Q: What does PBE give for Ga2BAs3 (P3m1) (+1% biaxial strain in the (0001) plane)?
A: The energy relative to the unstrained cell is 1.951 meV/atom and the mean in-plane stress, positive in tension is 1.560 GPa.

Task: estimate the PET-OMAD-S (machine-learned potential) result for PbNb2O6 (R3) (under biaxial strain of +1% in the (0001) plane, other dimensions fixed).
Answer: energy relative to the unstrained cell 1.650 meV/atom and mean in-plane stress, positive in tension 1.896 GPa

Task: estimate the PBEsol result for AgBiCr2O8 (I-4) (sheared by +1.8% between the [100] and [001] axes).
Answer: energy relative to the unstrained cell 0.352 meV/atom and shear stress 0.512 GPa

Q: What does r2SCAN+D3(BJ) give for BeIBr (Ima2) (-3.6% biaxial strain in the (001) plane)?
A: The energy relative to the unstrained cell is 6.886 meV/atom and the mean in-plane stress, positive in tension is -1.041 GPa.

Task: estimate the PET-OMat-S (machine-learned potential) result for LaAsP2 (C2/m) (under biaxial strain of +3% in the (010) plane, other dimensions fixed).
Answer: energy relative to the unstrained cell 17.44 meV/atom and mean in-plane stress, positive in tension 4.043 GPa

Q: What does PET-MAD-S 1.6 (machine-learned potential) give for Hf2WTiO8 (C2/m) (under biaxial strain of +1.6% in the (010) plane, other dimensions fixed)?
A: The energy relative to the unstrained cell is 8.739 meV/atom and the mean in-plane stress, positive in tension is 7.115 GPa.

Task: estimate the MACE-MPA-0 (machine-learned potential) result for LaAg2 (Imma) (under biaxial strain of +3% in the (010) plane, other dimensions fixed).
Answer: energy relative to the unstrained cell 17.74 meV/atom and mean in-plane stress, positive in tension 3.534 GPa

Q: What does PET-OMAD-S (machine-learned potential) give for Sn2PbSi (Pmm2) (+2.25% uniaxial strain along [010])?
A: The energy relative to the unstrained cell is 2.465 meV/atom and the uniaxial stress, positive in tension is 1.086 GPa.